Au2In2Sb in P3m1 by WC => electronic density of states near the Fermi level (within about 0.2 eV) 0.406 states/eV per atom
Ba2FeH6 in Fm-3m by PBEsol => lowest ω_opt(Γ) (< 0 if imaginary) 101.6 cm^-1, optical absorption threshold at 10 per micron 2.965 eV, optical reflectivity at a wavelength of 589 nm 17.99 %, refractive index at 589 nm 2.466, extinction coefficient k at 589 nm 0.124, refractive index at 193 nm 2.525
HgTe in P6₃/mmc, hexagonal, at 4 GPa by WC (remark: doubtful) => electronic density of states near the Fermi level (within about 0.2 eV) 0.437 states/eV per atom
HgMg₂S₂Te in P3m1, trigonal, -0.5% uniaxial strain along [0001] by r2SCAN => lattice parameter a 4.242 Å, c-axis lattice parameter 20.65 Å, crystal density 4.550 g/cm^3, nearest-neighbor distance averaged over all atoms 2.527 Å, d_min(Te–first shell) 2.707 Å, longest Te bond length in the first coordination shell 2.841 Å